Computed values

formula	space group	functional	shear modulus of elasticity [GPa]	Young's modulus [GPa]
yttrium niobium oxide (Y5Nb2O12)	No. 12	r²SCAN+rVV10	74	192
WB26N27	No. 8	r²SCAN+rVV10	92	226
samarium bismuth oxide (Sm3BiO6)	No. 148	r2SCAN meta-GGA	50	135
dysprosium ruthenium phosphide (DyRu2P2)	No. 139	r2SCAN meta-GGA	109	272
Pt2InSb	P-6m2	r²SCAN+rVV10	47	128
intermetallic Zr6Pd7Al16	No. 225	r²SCAN+rVV10	92	227
lanthanum palladium tin antimonide (La16Pd15SnSb32)	No. 121	r²SCAN+rVV10	31	81
intermetallic La3PtSn	No. 62	r²SCAN+rVV10	23	61